Computed values

[hybrid DFT (HSE06)] Rb2NaLiTe2 (space group Ibam, orthorhombic): theoretical electronic band gap = 2.98 eV
[hybrid DFT (HSE06)] dicopper trioxide (space group R-3c, rhombohedral): theoretical electronic band gap = 2.09 eV
[DFT (r2SCAN)] Sr2Ag4Zn3 (space group Fmmm): theoretical electronic band gap = 0.00 eV
[hybrid DFT (HSE06)] Cs2Li2HfSe4 (space group C222): theoretical electronic band gap = 3.41 eV
[hybrid DFT (HSE06)] PaS3 (space group P21/m): theoretical electronic band gap = 1.86 eV
[r2SCAN+rVV10] RbKPoSe4 (space group Cm, monoclinic): theoretical electronic band gap = 1.01 eV
[hybrid DFT (HSE06)] trinickel diarsenide (space group Ibam, orthorhombic): theoretical electronic band gap = 0.00 eV
[hybrid DFT (HSE06)] Rb3La2ErSe6 (space group C2/m, monoclinic) (remark: 4f levels left out): theoretical electronic band gap = 2.91 eV